TaRu3Co2Al4 (Amm2, orthorhombic) was studied in PET-OMat-S (machine-learned potential), where its Hill shear modulus equals 110.9 GPa, its Young's modulus (Voigt–Reuss–Hill average) equals 279.8 GPa, its Hill-averaged Poisson ratio equals 0.262, its polycrystalline longitudinal sound velocity equals 6.260 km s⁻¹, its shear sound speed (polycrystalline) equals 3.555 km s⁻¹ and its θD from the mean sound velocity equals 495.0 K. The neutral point defect V_Si (site 3 of 6) in Si3Ge2Sn (Pmm2, orthorhombic) (supercell of 24 atoms) was studied in HSE, where its calculated energy separation between the highest filled and lowest empty states equals 0.000 eV. Within HSE, the (010) surface of SrHN (Cmcm) (12.6 Å film) is found to have an IP of 2.8 eV. InSbNb2O8 (C2, monoclinic) was studied in HSE, where its calculated band gap equals 2.2 eV. The neutral point defect Te_Se (site 2 of 3) in Ga8TeSe3S4 (Pm, monoclinic) (32-site supercell, all Δμ = 0 relative to the elemental phases) was studied in LDA (remark: doubtful: it includes the strain energy of another functional's geometry), where its defect formation enthalpy ΔHf equals 0.6 eV. Within r²SCAN, Cs2GeF2Cl4(100) (I4/mmm, tetragonal) (14.0 Å thick film) is found to have a surface energy of 0.1 J m-2. Within r²SCAN, the neutral point defect V_C in MgCoNi2C (P4/mmm, tetragonal) (supercell of 30 atoms) is found to have a mean outward relaxation of the nearest neighbours around the defect of -0.060 Å and a largest displacement magnitude among host-lattice atoms of 0.132 Å. Within r²SCAN, Ag2HgGeSe2Te2(110) (Fmm2, orthorhombic) (9.2 Å thick film) is found to have an electron affinity (EA) of 4.2 eV.